Calculated properties

## C15 HfZn2 (space group Fd-3m), Nb substituting for Hf, 1 in 8
PBEsol results
substitution energy E_sub: 0.24 eV

## Y3Ti3Al2C2 (space group Cmm2), Zn substituting for Al (12-fold site), 1 in 6
r²SCAN results
substitution energy E_sub: 0.54 eV

## KCdSb (space group P4/nmm), Sb-site Te, 1/8 substitution
TPSS results
remark: doubtful: it includes the strain energy of another functional's geometry
substitution energy E_sub: -0.58 eV

## Si2GeSn (space group P3m1), Al substituting for Si (next to 1 Si and 3 Sn), 1 in 18
LDA results
remark: doubtful: it includes the strain energy of another functional's geometry
substitution energy E_sub: 0.36 eV

## NaLiGaH₂ (space group I4mm), Ga-site Si, 1/5 substitution
LDA results
substitution energy E_sub: 0.44 eV

## TaW₂MoN₄ (space group P3̄m1), Ta-site Bi, 1/4 substitution
r²SCAN results
substitution energy E_sub: 6.45 eV

## Ag (space group Fm-3m), Sn substituting for Ag, 1 in 27
MACE-MPA-0 (machine-learned potential) results
substitution energy E_sub: -0.12 eV

## α-Ta₂C (space group P3̄m1), C-site B, 1/9 substitution
PBE results
remark: doubtful: it includes the strain energy of another functional's geometry
substitution energy E_sub: 0.65 eV

## GeSb₂S₂Te₂ (space group R3m), Sb-site Si (next to 3 S and 3 Te), 1/8 substitution
PET-OMat-S (machine-learned potential) results
remark: doubtful: it includes the strain energy of another functional's geometry
substitution energy E_sub: -0.08 eV

## TaNbMo₄P₆ (space group Cm), P-site S (site 2 of 3), 1/12 substitution
PET-OMAD-S (machine-learned potential) results
substitution energy E_sub: 0.36 eV

## Zr₃CN₂ (space group P3̄m1), Zr-site Ta (next to 3 C and 3 N), 1/12 substitution
PBE results
remark: doubtful: it includes the strain energy of another functional's geometry
substitution energy E_sub: 1.11 eV

## SrZn₂P₂ (space group P3̄m1), P-site As, 1/12 substitution
PBE results
remark: doubtful: it includes the strain energy of another functional's geometry
substitution energy E_sub: 0.15 eV

## ordered In₀.₅Al₀.₅Sb (space group P3m1), Sb-site P (site 3 of 6), 1/18 substitution
PET-MAD-S 1.6+D3(BJ) (machine-learned potential) results
substitution energy E_sub: -0.25 eV

## ordered W₀.₃₇₅Mo₀.₆₂₅N (space group Cm), W-site vanadium (site 1 of 3), 1/6 substitution
r²SCAN results
remark: doubtful: it includes the strain energy of another functional's geometry
substitution energy E_sub: -1.89 eV

## ordered In₀.₅Al₀.₅O (space group P6₃/mmc), In-site Pb, 1/8 substitution
SevenNet-l3i5 (machine-learned potential) results
substitution energy E_sub: 0.62 eV

## Ge2Si7C3 (space group Cm), Bi substituting for Ge (4-fold site), 1 in 6
r²SCAN results
remark: doubtful
substitution energy E_sub: 2.24 eV

## HfZrC (space group Pmn2₁), Hf-site W, 1/8 substitution
r2SCAN+D3(BJ) results
substitution energy E_sub: 0.90 eV

## GaAl₂Sb₂As (space group Cm), Al-site Ge, 1/10 substitution
r²SCAN results
remark: doubtful
substitution energy E_sub: 1.42 eV

## D022 NbAl₃, Nb-site Zr, 1/9 substitution
SevenNet-l3i5 (machine-learned potential) results
substitution energy E_sub: -0.19 eV

## ordered MoS₁.₂₅Se₀.₇₅ (space group P3m1), S-site Bi (site 5 of 5), 1/15 substitution
PBE+D3(BJ) results
substitution energy E_sub: 2.44 eV

## WSeTe, W-site Sb in a sheet, 1/12 substitution
MACE-MPA-0+D3(BJ) (machine-learned potential) results
substitution energy E_sub: 2.00 eV

## BaScO2I (space group C2/c), Te substituting for I, 1 in 6
PBEsol results
substitution energy E_sub: 2.38 eV

## TiSiO₄ (space group Cmmm), Ti-site Ta, 1/4 substitution
PBE results
remark: doubtful: it includes the strain energy of another functional's geometry
substitution energy E_sub: 0.87 eV

## Al2Se3 (space group Cc), I substituting for Se (site 1 of 3), 1 in 18
PBEsol results
substitution energy E_sub: 1.66 eV